r²SCAN predicts that an O atom (bonded to 2 Ga and 1 Zn; 2.72 Å from the defect) at interstitial H (charge +1; as a hydroxyl; nearest metals Zn at 2.5 Å, Ga at 2.7 Å, In at 2.8 Å, Zn at 2.9 Å and Zn at 3.0 Å) in low-density a-InGaZnO$_4$ model with ρ = 5.53 g·cm⁻³ (remark: such values missed their lab check; a learned potential made the glass) has a C_Q(¹⁷O) of 5.55 MHz and an EFG asymmetry parameter η of 0.25.

HSE06 gives S on O's site in α-quartz SiO2 (space group P3221) (net spin 0 μB at charge +2 and 1 μB at charge +1) (remark: it has rearranged away from the named sites; the same atoms are lower as another defect; one vibration describes it poorly; such values missed their lab check) an effective phonon energy ħΩ in charge state +2, along the +2/+1 configuration coordinate of 39 meV, a S (q = +1, from the q = +2 geometry) of 200, an effective phonon energy ħΩ in charge state +1, along the +2/+1 configuration coordinate of 17 meV and a FWHM at 0 K of the luminescence from electron capture by a centre of charge +2 of 0.77 eV.

r2SCAN+rVV10 gives Pt(MeCp)Me3 adsorbed on amorphous HfO2 with 6.7 OH per nm² (coverage 0.84 per nm², intact) (remark: one small patch, and a learned potential made the glass) an adsorbate net charge from Bader analysis of 0.00 e and a vacuum level shift upon adsorption of 0.05 eV.